crystal & space group & system & functional & remark & result \\
\hline
interstitial O in a stack of monoclinic HfO$_2$(010) between TiN(001) electrodes with 7.5 extra O per nm² & - & 2.4 Å inside the electrode from interface 1, 9.4×10¹³ per cm² & DFT (PBEsol) & one site in one model; the defect moves or rebonds away from this site; includes a wider rearrangement of the stack; only its sign was checked against measurements & change in n-type Schottky barrier height, ΔSBH_n (positive with rising EWF) 0.02 eV \\
Ti replacing Si at the Σ11 (113)[1$\bar{1}$0] STGB in fluorite-structure CoSi$_2$ & - & substituting for Si 1.4 Å from the boundary plane, one solute atom per 0.94 nm² & DFT (r2SCAN) & not checked against measurements & energy change on moving the solute from a substitutional site in bulk CoSi$_2$ to the segregation site -0.49 eV \\
heavily scandium-doped In$_2$O$_3$ (Ia-3) with 6.25% indium-site substitution (1.9×10²¹ cm⁻³) & - & periodic array of neutral dopants, site beside 6 O, at the undoped r2SCAN lattice, site symmetry 2, no spin-orbit coupling & TASK on r2SCAN geometries & not checked against measurements; another form is close in energy, and other methods may prefer it & number of free carriers each dopant contributes to the host bands 0.00 \\
Si(100)-(2×1) slab fully H-capped at the dimers, one H per dimer atom & - & etch step (*Ge)2(*GeH)SiH + HCl(g) → (*Ge)(*GeH)SiHCl + *GeH (HCl breaking the Si-Ge back bond; Ge in place of three of the site's Si neighbours), 1.18 nm² cell & transition-state theory on rev-vdW-DF2//r2SCAN+rVV10 & r2SCAN+rVV10 missed its lab check on barriers; a lower path may exist; other bonds change too & log10 of the reaction rate per free site (s⁻¹) from the gas at 1 Torr and 25 °C -15.1; log10 of the reaction rate per free site (s⁻¹) from the gas at 1 Torr and 250 °C -7.4; log10 of the reaction rate per free site (s⁻¹) from the gas at 1 Torr and 600 °C -3.2; log10 k (k in s⁻¹) at 25 °C, starting from the adsorbed state -8.5; log10 k (k in s⁻¹) at 250 °C, starting from the adsorbed state 0.1 \\
a-HfO$_2$ with a surface OH coverage of 6.7 per nm² & - & MoCl5 adsorbed on a full inhibitor layer of acetylacetone (enol) (bound by Hacac + OH* → C5H7O2* + H2O; 3.3 per nm²), less one molecule per cell,, 1.19 nm² cell & transition-state theory on r2SCAN+rVV10 & not checked against measurements; one patch of a glass that a learned potential made; with estimated vibrations & Arrhenius activation energy E$_a$,des for desorption of the intact molecule, T = 400 °C 0.68 eV; log10(ν$_{des}$ / s⁻¹) for desorption of the intact molecule at 400 °C 16.5; log10(k$_{des}$/s⁻¹) for molecular desorption at 250 °C 10.0; log10(k$_{des}$/s⁻¹) for molecular desorption at 400 °C 11.5; log10(k$_{des}$/s⁻¹) for molecular desorption at 550 °C 12.4 \\
gas-phase reaction cyclo[CH2CH2CH2CH2CHCH] → chd + H2 & - & chd: 1,3-cyclohexadiene & optB88-vdW//PBE0-D3(BJ) & the same calculation in ωB97M-V missed its lab check on main-group barriers & activation enthalpy at 298 K (one step) 218.7 kJ mol⁻¹ \\
amorphous InGaZnO4 (cooled at 3 K/ps) & - & O atom (bonded to 1 Ga and 2 Zn; 2.45 Å from the defect) at an O vacancy holding one H (charge -1; as H on metal; the missing O was bonded to 1 Ga and 3 Zn; nearest metals Zn at 2.0 Å, Ga at 2.0 Å, In at 2.1 Å, Zn at 2.8 Å and Ga at 2.9 Å) & HSE06 on r2SCAN geometries & such values missed their lab check; a learned potential made the glass; metals trap two of the electrons, and in HSE06 such forms are almost never as stable as charge +1 & C_Q(¹⁷O) 4.90 MHz \\
free-standing monolayer 2H-WSe$_2$ with C replacing Se next to a vacancy of Se in the opposite Se plane & - & - & r2SCAN+rVV10 & not checked against measurements & formation energy when neutral (from graphite and solid Se) 4.74 eV \\
organosilicate glass (SiCOH) with CH2 as a quarter of its bridges (modelled as Si32C16O48H32) & - & one Xe atom, at one cell's bottleneck, in a ring of 8 Si, 2 C and 6 O atoms, centred 1.61 Å from the nearest atom of the undisturbed glass, closest contact Xe to O 2.93 Å, at the transition state & r2SCAN+rVV10 & the glass is a bond-switching model & guest harm. vib. freq. (highest, glass fixed) 130 cm^-1; harmonic wavenumber ν̃ of the 2nd highest guest mode in a rigid glass matrix 80 cm^-1 \\
chain-C6 adsorbed on Si-terminated PtSi(011) (axes b < a < c) & - & chain-C6: a chain of bare carbon atoms & optB88-vdW//rev-vdW-DF2 & the same calculation in rev-vdW-DF2 missed its lab check & E$_f$ (vs. CH$_4$(g), H$_2$(g)) 11.69 eV \\
aqueous Si-Si cleavage reaction between HF and the SiF$_3$-SiH$_3$ cluster model of silicon & - & 3 further explicit waters, etchant at 1 mol/L, associative path & DLPNO-CCSD(T)/CBS//B3LYP-D4 plus ωB97M-V/SMD solvation & this method missed its lab check; the change with temperature is unreliable; a lower path may exist & log10 of the Eyring rate constant per bond (s⁻¹) at 80 °C and 1 M etchant -4.9 \\
gaseous WF3Cl & - & name: chlorotrifluorotungsten & CCSD(T)//ωB97X-D3(BJ) & not checked against measurements & anion VDE 2.76 eV \\
bixbyite In$_2$O$_3$ & - & W on the In site (WIn), on the 24d site with 6 O neighbours at a mean 2.19 Å & DD-RSH-CAM & a lower state may be missing; spin-orbit coupling matters here, and is left out; less sure for a partly filled d or f shell; the host's gap may be too wide & charge-state transition level (3+/2+) referenced to the VBM 3.14 eV; charge-state transition level (3+/2+) under the CBM 0.53 eV \\
anatase TiO$_2$ with 4 Ti replaced by Ge in a supercell of 8 formula units & - & one quasi-random cell, stress-free, space group P2221 & r2SCAN+rVV10 & not checked against measurements & smallest unit-cell parameter 3.724 Å; middle lattice parameter 3.724 Å; largest lattice constant 9.403 Å; formula unit volume V$_{fu}$ 32.61 Å³; maximum displacement from an ideal lattice site 0.11 Å \\
C dangling bond with three Si back bonds near the interface of SiO$_2$ on 4H-SiC{0001} polar faces & - & 0.8 Å into the 4H-SiC from interface 2, the C face, (000-1), of 4H-SiC against SiO2, total charge 0, reaction: C-H + H2O → C-OH + H2 & hybrid DFT (HSE06) & one path at one site in one model; an end point may not be fully relaxed; not checked against measurements & initial-state energy relative to the isolated neutral passivated site and gas-phase H$_2$O 1.14 eV \\
elementary step *AlH(N(CH$_3$)$_3$) → *Al(N(CH$_3$)$_3$) + *H on the Al/Sc termination of Al$_3$Sc(111) & - & - & RPBE//rev-vdW-DF2 & this method puts whole depositions too far uphill & reaction energy for separately adsorbed reactants and products -0.33 eV \\
α-cristobalite SiO$_2$ (101) with silanol number α$_{OH}$ = 4.9 nm⁻² (single silanols) & - & O atom (in Cl2HOSi; bonded to H and Si; accepting an H bond from O, donating an H bond to O) of the adsorbed product of the step O-SiCl3* + H2O → O-SiCl2(OH)* + HCl (earlier: SiCl4 binds at O-H and loses Cl as HCl), coverage 0.61 per nm² & r2SCAN ΔSCF on r2SCAN+rVV10 geometries & its lab check passed, but had no case like this; the product may have lower forms & O 1s binding energy (referenced to the vacuum level of the adsorbate-free surface, calibrated to one measured line) 538.53 eV; binding energy offset of the oxygen 1s photoemission peak from the substrate's own peak 0.56 eV; initial-state term of ΔE$_B$(O 1s) relative to the substrate line 0.22 eV; core-hole screening contribution to the O 1s BE shift relative to the substrate signal 0.34 eV \\
otherwise H-covered 4H-SiC(11$\bar{2}$0) & - & reaction SiH3* → SiH2* + H* (decomposition of an adsorbed fragment; the group's H moves to a surface C atom that is bonded to its site) at two bonded surface atoms (Si-SiH3 and bare C), 1.07 nm² cell & transition-state theory on rev-vdW-DF2//r2SCAN+rVV10 & r2SCAN+rVV10 missed its lab check on barriers & log10 of k in 1/s for the activated step at a temperature of 1100 °C 9.2; log10 of k in 1/s for the activated step at a temperature of 1350 °C 9.8; log10 of k in 1/s for the activated step at a temperature of 1600 °C 10.2 \\
Nd-doped wurtzite GaN with Nd on 25% of cation sites & - & stress-free, one quasi-random Ga36Nd12N48 cell & hybrid DFT (HSE06) & this method missed its lab check; 4f levels left out & theoretical band-gap energy (counting any defect levels) 2.6 eV \\
elementary step cyclo-C6* → open-chain C6* over Si-terminated NbSi$_2$(10$\bar{1}$2) & - & chain-C6: a chain of bare carbon atoms, ring-C6: a ring of bare carbon atoms & RPBE//rev-vdW-DF2 & the surface itself rearranges & energy barrier for the surface reaction from the adsorbed initial state 0.47 eV \\
substrate-free Hf$_{0.5}$Zr$_{0.5}$O$_2$ film with a thickness of 6 cation layers, cut parallel to the (100) plane of the polar Pca21 crystal & - & polar axis c, Hf and Zr in alternate planes, with 1 × (3 O replaced by 2 N) on each face per 26 Å² cell & HSE06 on r2SCAN+rVV10 geometries & not checked against measurements & E$_{surf}$ (mean of both faces, relative to the crystal and free NH3 and H2O at 0 K) 4.7 J/m2; energy with respect to the bulk monoclinic (P21/c) phase and isolated NH$_3$ and H$_2$O molecules at 0 K 1320.6 meV per cation; E$_{rel}$ of the parent crystal (reference: bulk monoclinic P21/c) 66.5 meV per cation; reaction energy ΔE of the bare slab with NH$_3$, giving off H$_2$O, per 3 O removed and 2 N incorporated (ΔE < 0 favourable) 5.219 eV; electron potential energy in vacuum outside the positive polar surface minus that outside the negative one -0.27 eV; IE shift vs. bare film (from bulk E$_v$, avg. of both faces) 0.16 eV \\
isolated He⁰–Al⁰ atom pair & - & lowest electronic state found, positive if the Al end is positive & scalar-relativistic r2SCAN & - & dipole moment with the atoms 0.25 Å apart -0.09 D; dipole moment with the atoms 0.3 Å apart 0.00 D; dipole moment with the atoms 0.35 Å apart 0.12 D; dipole moment with the atoms 0.4 Å apart 0.17 D; dipole moment with the atoms 0.45 Å apart -1.62 D; dipole moment with the atoms 0.5 Å apart -1.74 D \\
tantalum nitride (Ta$_2$N) & P$\bar{3}$1m & Mo diffusing interstitially & RPBE on r2SCAN geometries & not checked against measurements; a lower, disordered structure isn't counted & migration barrier within the (001) plane 0.73 eV; activation energy for migration in three dimensions 0.87 eV; transition-state solution energy of Mo, highest saddle, vs. elemental bulk Mo 8.81 eV \\
gas-phase electron-impact dissociative ionization e + MoO$_2$(NH$_2$) → MoO(NH$_2$)⁺ + O + 2e & - & - & r2SCAN-D4//ωB97X-D3(BJ) & not checked against measurements & E$_{th}$ (thermochemical, 0 K) 14.51 eV \\
EtOH adsorbed on hydroxylated wurtzite ZnO(0001), with 5.6 bridging OH per nm² & - & coverage 0.92 per nm², reacted: split into C2H5O (on Zn) and H (on O), 1 O-H bond opened & RPBE-D3//r2SCAN+rVV10 & not checked against measurements; the slab has an unscreened polarization field; other products may be lower & reactive adsorption energy from the gas (negative if exothermic) -1.44 eV \\
product complex of the gas-phase ligand exchange Al(N(CH3)2)3 + AlH3 → AlH(N(CH3)2)2 + AlH2(N(CH3)2) & - & singlet & ωB97M-V//ωB97X-D3(BJ) & not checked against measurements & enthalpy change from the free reactants at 298 K -250.5 kJ mol⁻¹ \\
the reaction CNH* → CN* + H* on Ni-terminated δ-Ni2Si(100) (axes b < a < c) & - & - & RPBE//rev-vdW-DF2 & not checked against measurements & reaction energy for separately adsorbed reactants and products -0.15 eV \\
near-interfacial V_O defect with one H atom added, a-Al$_2$O$_3$ on a-InGaZn$_4$O$_7$ & - & 0.7 Å into the amorphous Al2O3 from interface 1 & DFT (r2SCAN) & one site in one model; the passivant doesn't stay bonded at the defect; its depth differs with its charge; this method missed its lab check & O-H bond length, charge state +3 0.982 Å; harmonic wavenumber of the O-H stretching vibration for charge state +3 3445 cm^-1; anharmonic O-H stretch wavenumber, charge state +3 3208 cm^-1; harmonic O–D stretching frequency, charge state +3 2508 cm^-1; anharmonic O–D stretching-mode wavenumber (q = +3) 2383 cm^-1 \\
a-Ta$_2$O$_5$ with a surface OH coverage of 4.7 per nm² & - & reaction [C4H9S]* + MoO2Cl2 → Cl* + [C4H9S]MoO2Cl at a full inhibitor layer of butanethiol (bound by BuSH + OH* → C4H9S* + H2O; 3.1 per nm²), 1.27 nm² cell, gas at 10 Pa & transition-state theory on HSE06-D3(BJ)//r2SCAN+rVV10 & not checked against measurements; one patch of a glass that a learned potential made; the slab has a lower form; with estimated vibrations & k$_B$ T² d ln k$_{des}$/dT for the gaseous product at 400 °C 1.41 eV; 400 °C desorption rate constant of the gaseous product, as log10(k/s⁻¹) 9.9 \\
rutile cell of 8 TiO$_2$ formula units in which tin replaces 1 of the titanium atoms & - & (110) film at 0% biaxial strain, space group C2/m & DFT (PBEsol) & not checked against measurements & lowest non-acoustic phonon frequency at the gamma point (24-atom cell, LO-TO splitting omitted) 35 cm^-1; highest long-wavelength optical phonon frequency (24-atom cell, no longitudinal-transverse splitting) 789 cm^-1 \\
hydroxylated ZrO$_2$($\bar{1}$11) in the monoclinic phase, with 4.5 bridging OH/nm² & - & reaction O-H* + Hf(OtBu)4 → O-Hf(OtBu)3* + tBuOH (Hf(OtBu)4 = tetrakis(tert-butoxo)hafnium), 1.33 nm² cell, gas at 10 Pa & transition-state theory on rev-vdW-DF2//r2SCAN+rVV10 & this method missed its lab check on sticking probabilities; includes a rearrangement of the surface & log10 of the net turnover frequency in s⁻¹ at 150 °C, neglecting competing reactions 4.1; log10 of the net turnover frequency in s⁻¹ at 250 °C, neglecting competing reactions 4.0; log10 of the net turnover frequency in s⁻¹ at 350 °C, neglecting competing reactions 4.0; log10 of the net turnover frequency in s⁻¹ at 450 °C, neglecting competing reactions 3.6 \\
gas-phase reaction [Zn(NHMe)2]2 → 2 Zn(NHMe)2 & - & - & a collision-limit estimate on CCSD(T)//PBE0-D3(BJ) & not checked against measurements & upper-bound log10 k(p→∞) at 200 °C, with k in s⁻¹ 1.7; upper-bound log10 k(p→∞) at 300 °C, with k in s⁻¹ 4.8; upper-bound log10 k(p→∞) at 400 °C, with k in s⁻¹ 6.9 \\